Formula; Symmetry; System; Functional; Remark; Result
Fe2Co2Ga; R-3m; -; LDA; -; "μ_orb of the most magnetic element 0.051 μ_B; ν_VRH 0.317; vL (polycrystal) 6.220 km/s; speed of sound (shear waves, polycrystal) 3.217 km/s; Debye temperature derived from elastic moduli 485.5 K"
Co2Ag3Al3; P4/mmm; external pressure of 2.5 GPa; r²SCAN+rVV10; doubtful; μ_orb of the most magnetic element 0.037 μ_B
TaRuCoGa; F-43m; under biaxial strain of +2% in the (111) plane, other dimensions fixed; PBEsol; -; "μ_orb of the most magnetic element 0.041 μ_B; strain energy 17.30 meV atom⁻¹; half-trace of the in-plane stress tensor (compression negative) 10.01 GPa"
MnPd2In; Fm-3m; biaxially strained by +3% in the (001) plane; LDA; -; "μ_orb of the most magnetic element 0.019 μ_B; strain energy 1.374 meV atom⁻¹; half-trace of the in-plane stress tensor (compression negative) 0.099 GPa"
LaMnNP; P4/nmm; biaxially strained by +1.5% in the (001) plane; r2SCAN; doubtful; "μ_orb of the most magnetic element 0.010 μ_B; strain energy 6.773 meV atom⁻¹; half-trace of the in-plane stress tensor (compression negative) 4.696 GPa"
L12 AlCo3; -; under biaxial strain of +3% in the (001) plane, other dimensions fixed; PBEsol; -; "μ_orb of the most magnetic element 0.093 μ_B; strain energy 23.91 meV atom⁻¹; half-trace of the in-plane stress tensor (compression negative) 10.91 GPa"
Fe3InCd2; P4/mmm; -; LDA; -; "μ_orb of the most magnetic element 0.077 μ_B; ν_VRH 0.329; vL (polycrystal) 4.609 km/s; speed of sound (shear waves, polycrystal) 2.327 km/s; Debye temperature derived from elastic moduli 317.1 K"
MnPdNiGa; I-4m2; -; LDA; -; μ_orb of the most magnetic element 0.042 μ_B
MnCo2Al; Fm-3m; -; LDA; -; μ_orb of the most magnetic element 0.026 μ_B
RhCo2Ni; Pmm2; under biaxial strain of +1.5% in the (001) plane, other dimensions fixed; PBEsol; -; "μ_orb of the most magnetic element 0.078 μ_B; strain energy 8.008 meV atom⁻¹; half-trace of the in-plane stress tensor (compression negative) 7.731 GPa"
CoAg; R-3m; biaxially strained by +1.6% in the (0001) plane; LDA; -; "μ_orb of the most magnetic element 0.095 μ_B; strain energy 7.102 meV atom⁻¹; half-trace of the in-plane stress tensor (compression negative) 5.183 GPa"
TaRuCoAl; Pmmm; -; PBEsol; -; μ_orb of the most magnetic element 0.044 μ_B
MnCo; Pm-3m; +4.5% [001] uniaxial strain, lateral dimensions fixed; PBEsol; -; "μ_orb of the most magnetic element 0.015 μ_B; strain energy 20.86 meV atom⁻¹; uniaxial stress σ (positive in tension) 12.84 GPa"
MnPt2Al; Cmmm; biaxially strained by +3% in the (010) plane; rVV10; not the ground state; "μ_orb of the most magnetic element 0.051 μ_B; strain energy 12.23 meV atom⁻¹; half-trace of the in-plane stress tensor (compression negative) 3.471 GPa"
MnPdS2; R-3m; -; LDA; -; μ_orb of the most magnetic element 0.011 μ_B
CoPt4; I4/mmm; -; PBEsol; -; "μ_orb of the most magnetic element 0.063 μ_B; ν_VRH 0.349; vL (polycrystal) 4.485 km/s; speed of sound (shear waves, polycrystal) 2.160 km/s; Debye temperature derived from elastic moduli 298.6 K"
FePt2Ga; I4/mmm; -; PBEsol; -; μ_orb of the most magnetic element 0.021 μ_B
SrMnF6; P312; on the lattice of CaMnF6; PBEsol; doubtful: the differences between the cells may be largely numerical noise or rounding; μ_orb of the most magnetic element -0.024 μ_B
FeAlSn; I4mm; biaxially strained by +2.25% in the (001) plane; PBEsol; -; "μ_orb of the most magnetic element 0.045 μ_B; half-trace of the in-plane stress tensor (compression negative) 3.236 GPa"
FeNi; Pmma; in the FePd lattice; LDA; -; μ_orb of the most magnetic element 0.092 μ_B
MnNiGa2; P4/mmm; -; WC; -; μ_orb of the most magnetic element 0.030 μ_B
Mn2GeAl; P4/mmm; -; PBEsol; -; μ_orb of the most magnetic element 0.029 μ_B
MoFe2Pt; I-4m2; -; PBEsol; doubtful; μ_orb of the most magnetic element 0.065 μ_B
Heusler MnFe2Si; -; -; PBEsol; -; μ_orb of the most magnetic element 0.014 μ_B